1. dissociation of an isolated MoHCl2 molecule into MoCl2 and H⁻ upon capture of a free electron: ωB97M-V//ωB97X-D3(BJ) (remark: not checked against measurements) thermochemical threshold energy at 0 K 1.71 eV
2. dissociation of an isolated TiHCl3 molecule into TiHCl2 and Cl⁻ upon capture of a free electron: CCSD(T)//ωB97X-D3(BJ) (remark: not checked against measurements; some of this molecule's thresholds have a large triples correction) thermochemical threshold energy at 0 K 0.79 eV
3. dissociation of an isolated HfFCl3 molecule into HfCl3 and F⁻ upon capture of a free electron: B2GP-PLYP-D3(BJ)//ωB97X-D3(BJ) (remark: not checked against measurements) thermochemical threshold energy at 0 K 3.50 eV
4. gas-phase dissociative ionization e⁻ + AlEtCl → AlCl⁺ + C2H5 + 2 e⁻: CCSD(T)//ωB97X-D3(BJ) (remark: not checked against measurements) thermochemical threshold energy at 0 K 10.45 eV
5. the gas-phase dissociative electron attachment e⁻ + Ga(NCO)2 → Ga(NCO)⁻ + NCO: B2GP-PLYP-D3(BJ)//ωB97X-D3(BJ) (remark: not checked against measurements) thermochemical threshold energy at 0 K 1.87 eV
6. the gas-phase dissociative ionization e⁻ + SiCl2(OSiMe3) → SiCl2⁺ + OSiMe3 + 2 e⁻: B2GP-PLYP-D3(BJ)//ωB97X-D3(BJ) (remark: not checked against measurements) thermochemical threshold energy at 0 K 13.52 eV
7. gas-phase dissociative ionization e⁻ + Sc(OMe)3 → Sc(OMe)2⁺ + OCH3 + 2 e⁻: PBE0-D3(BJ)//ωB97X-D3(BJ) (remark: not checked against measurements) thermochemical threshold energy at 0 K 10.36 eV
8. gas-phase dissociative ionization e⁻ + HfI(NMe2) → Hf(NMe2) + I⁺ + 2 e⁻: B2GP-PLYP-D3(BJ)//ωB97X-D3(BJ) (remark: not checked against measurements; includes a large, rough spin-orbit shift) thermochemical threshold energy at 0 K 14.11 eV
9. gas-phase dissociative electron attachment e⁻ + AlF3(NHMe2) → AlF2(NHMe2) + F⁻: ωB97M-V//ωB97X-D3(BJ) (remark: not checked against measurements) thermochemical threshold energy at 0 K 3.93 eV
10. gas-phase dissociative electron attachment e⁻ + 4-MeC6H4NH2 → C7H7⁻ (SMILES Cc1cc[c]cc1) + NH2, parent molecule: 4-methylaniline: ωB97M-V//ωB97X-D3(BJ) (remark: not checked against measurements) thermochemical threshold energy at 0 K 3.41 eV
11. the gas-phase dissociative ionization e⁻ + SiMeI2 → SiMeI⁺ + I + 2 e⁻: B2GP-PLYP-D3(BJ)//ωB97X-D3(BJ) (remark: not checked against measurements) thermochemical threshold energy at 0 K 10.17 eV
12. gas-phase DEA reaction e⁻ + MgI → Mg + I⁻: CCSD(T)//ωB97X-D3(BJ) (remark: not checked against measurements) thermochemical threshold energy at 0 K -1.09 eV
13. gas-phase ion-pair formation e⁻ + TiCl3(NEt2) → TiCl3⁻ + NEt2⁺ (rearranged) + e⁻: ωB97M-V//ωB97X-D3(BJ) (remark: not checked against measurements; far from the other functionals) thermochemical threshold energy at 0 K 5.82 eV
14. the gas-phase dissociative ionization e⁻ + CH2=NH → HCNH⁺ + H + 2 e⁻, parent molecule: methanimine: B2GP-PLYP-D3(BJ)//ωB97X-D3(BJ) (remark: this method's mean absolute error is over its lab check's limit) thermochemical threshold energy at 0 K 10.98 eV
15. the gas-phase dissociative electron attachment e⁻ + SnH(NMe2)2 → Sn(NMe2)2 + H⁻: r²SCAN-D4//ωB97X-D3(BJ) (remark: not checked against measurements) thermochemical threshold energy at 0 K 0.62 eV
16. formation of the GeBrI2⁺/Br⁻ ion pair in electron collisions with free GeBr2I2 molecules: B2GP-PLYP-D3(BJ)//ωB97X-D3(BJ) (remark: not checked against measurements) thermochemical threshold energy at 0 K 7.42 eV
17. gas-phase ion-pair formation e⁻ + HfMeCl3 → HfMeCl2⁺ + Cl⁻ + e⁻: B2GP-PLYP-D3(BJ)//ωB97X-D3(BJ) (remark: not checked against measurements) thermochemical threshold energy at 0 K 9.18 eV
18. the gas-phase dissociative ionization e⁻ + InMe(OMe) → InMe⁺ + OCH3 + 2 e⁻: CCSD(T)//ωB97X-D3(BJ) (remark: not checked against measurements) thermochemical threshold energy at 0 K 9.28 eV
19. gas-phase ion-pair formation e⁻ + AlMeCl2 → AlCl2⁻ + CH3⁺ + e⁻: B2GP-PLYP-D3(BJ)//ωB97X-D3(BJ) (remark: not checked against measurements) thermochemical threshold energy at 0 K 11.02 eV
20. gas-phase dissociative electron attachment e⁻ + Ph → C6H4⁻ (SMILES c1ccccc#1) + H, parent molecule: phenyl radical: r²SCAN-D4//ωB97X-D3(BJ) (remark: not checked against measurements) thermochemical threshold energy at 0 K 2.95 eV
21. gas-phase EI fragmentation pathway RhBr(CO)3 + e⁻ → [RhBr(CO)2]⁺ + CO + 2e⁻: ωB97M-V//ωB97X-D3(BJ) (remark: not checked against measurements) thermochemical threshold energy at 0 K 10.37 eV
22. gas-phase dissociative ionization e⁻ + Ta(vinyl)Cl4 → TaCl4 + C2H3⁺ + 2 e⁻: ωB97M-V//ωB97X-D3(BJ) (remark: not checked against measurements) thermochemical threshold energy at 0 K 11.10 eV
23. the gas-phase dissociative ionization e⁻ + GeF3I → GeF3⁺ + I + 2 e⁻: CCSD(T)//ωB97X-D3(BJ) (remark: not checked against measurements) thermochemical threshold energy at 0 K 12.81 eV
24. gas-phase dissociative ionization e⁻ + SiF3(OiPr) → SiF3⁺ + OiPr + 2 e⁻: ωB97M-V//ωB97X-D3(BJ) (remark: not checked against measurements) thermochemical threshold energy at 0 K 14.50 eV